Computed values

According to GFN1-xTB (tight binding), In5P4Sb [I-4] has a bulk modulus of 63 GPa.
According to r²SCAN, La2YBiTe2 [C2] has a bulk modulus of 57 GPa.
According to PET-OMat-S (machine-learned potential), Fe5NiIr5Ga [P1] (remark: not the ground state) has a bulk modulus of 175 GPa.
At the SevenNet-0+D3(BJ) (machine-learned potential) level, Zn5S4Se [I-4] shows a bulk modulus of 74 GPa.
At the PBEsol level, NaLaTl2I6 [R3] shows a bulk modulus of 14 GPa.
At the PBEsol level, Ta4Nb4Mo [I4/mmm] shows a bulk modulus of 203 GPa.
According to r2SCAN+rVV10, TaNbSnTe6 [Cm] has a bulk modulus of 31 GPa.
According to PBEsol, Hf2TaGe2 [P4/mbm] has a bulk modulus of 168 GPa.
At the PET-OMAD-S (machine-learned potential) level, LaY3Hf3 [Amm2] shows a bulk modulus of 47 GPa.
According to PBEsol, Pb2CdSn2S5 [R-3m] has a bulk modulus of 64 GPa.
At the PET-OMat-S (machine-learned potential) level, Hf2ZrNbN4 [R-3m] shows a bulk modulus of 252 GPa.
According to EAM (force field), W4Pt4Ag3Au [I4mm] has a bulk modulus of 136 GPa.
At the MACE-MPA-0 (machine-learned potential) level, CoNi4 [I4/m] shows a bulk modulus of 219 GPa.
According to PBEsol, LaSn [P21/m] has a bulk modulus of 62 GPa.
According to r²SCAN, V3FePt12 [P4/mmm] has a bulk modulus of 250 GPa.
At the r²SCAN level, YCo2Ga2 [I4/mmm] shows a bulk modulus of 123 GPa.
At the PET-OMat-S (machine-learned potential) level, Sc6NiZn5 [Cmmm] shows a bulk modulus of 78 GPa.
At the PBEsol level, SrB2C2 [I4/mcm] shows a bulk modulus of 134 GPa.
At the MACE-MPA-0 (machine-learned potential) level, Co2Pt4Ni3 [C2/m] shows a bulk modulus of 220 GPa.
According to PBEsol, Mg2Sc3Cu [P4/mmm] has a bulk modulus of 58 GPa.
According to PET-OMAD-S (machine-learned potential), In2Al5GaP6Sb2 [Pm] has a bulk modulus of 68 GPa.
At the PET-OMat-S (machine-learned potential) level, Nb8Ru [I4/mmm] shows a bulk modulus of 187 GPa.
According to SevenNet-l3i5 (machine-learned potential), Ir4Cu [I4/m] has a bulk modulus of 299 GPa.
At the PET-OMat-S (machine-learned potential) level, U3Fe2PtGa3 [P-6] shows a bulk modulus of 121 GPa.